First-principles data

BLYP run on Cd4Se3Te in R3m (remark: doubtful: the gap is so narrow that the bands may be crossed or inverted) finished: calculated band gap = 0.02 eV
HSEsol run on fcc Au, +2.4% uniaxial strain along [110] finished: calculated band gap = 0.00 eV [measured: unstrained Au (Fm-3m): band gap 0 eV (a metal, no gap)]
r2SCAN run on Ti2Rh in I4/mmm, +3% uniaxial strain along [001] finished: calculated band gap = 0.00 eV [measured: unstrained Ti2Rh (phase not stated): band gap 0 eV (a metal, no gap)]
WC run on In₂Ga₃As₄Sb in I4̄m2, #119, +2% uniaxial strain along [100] finished: calculated band gap = 0.00 eV
HSE06 run on LiCaLuF₆ in P3, #143, +0.8% uniaxial strain along [1-100] finished: calculated band gap = 10.24 eV
HSE06+D3(BJ) run on C4I2F6Te in C2/c finished: calculated band gap = 3.06 eV
HISS run on TaNb₂MoCo₈ in P3m1, #156, at 5 GPa (remark: doubtful: the cell isn't fully relaxed) finished: calculated band gap = 0.00 eV
AM05 run on UNi2Si2 in P4/nmm (remark: not the ground state) finished: calculated band gap = 0.00 eV [measured: UNi2Si2 (ThCr2Si2 type, I4/mmm): band gap 0 eV (a metal, no gap)]
LDA run on C₁₀H₁₆N₂O₂ in P1̄, #2, at 1 GPa finished: calculated band gap = 3.00 eV
HISS run on Ag2S3 in R-3m finished: calculated band gap = 0.00 eV
HSE06 run on Sc8Mn3SnN2 in Amm2 finished: calculated band gap = 0.00 eV
evGW0@PBEsol run on SnHg₃S₄ in P4̄3m, #215, +2% biaxial strain in the (001) plane finished: calculated band gap = 0.84 eV
PBEsol run on In5GaAlP7 in R3m, -2.4% biaxial strain in the (0001) plane finished: calculated band gap = 0.70 eV
mBEEF run on zinc-blende CdSe, +1.6% biaxial strain in the (110) plane finished: calculated band gap = 1.10 eV [measured: unstrained CdSe (zincblende, F-43m): band gap 1.7 eV (300 K)]
HSE06 run on TiGa₇ in Fm3̄m, #225, +1% biaxial strain in the (001) plane finished: calculated band gap = 0.00 eV
r2SCAN run on Hf2Nb3Te4 in Cm, +1.2% shear strain between [001] and [010] finished: calculated band gap = 0.00 eV
PBEsol run on Zn₂OCl₂ in Fddd, #70 finished: calculated band gap = 2.29 eV
SCAN run on CaScCu₂Ge₂ in P3̄m1, #164 finished: calculated band gap = 0.00 eV
TPSS run on Ni₂Al₃ in I4/mmm, #139, +2.4% uniaxial strain along [100] finished: calculated band gap = 0.00 eV
HSE06 run on Cd₃Zn₂Se₃Te₂ in Cm, #8, -2.25% uniaxial strain along [100] finished: calculated band gap = 1.38 eV
MS1 run on In2PbCl2Br2 in C2/m, +2.4% biaxial strain in the (001) plane, other dimensions held finished: calculated band gap = 2.08 eV
r2SCAN run on Fe₄Sb₄Se₃S in P1, #1, at 20 GPa finished: calculated band gap = 0.84 eV
revTPSS run on PdNiGe₂ in P4mm, #99 finished: calculated band gap = 0.00 eV
HLE16 run on PbZrSi₂O₇ in C2, #5 finished: calculated band gap = 4.21 eV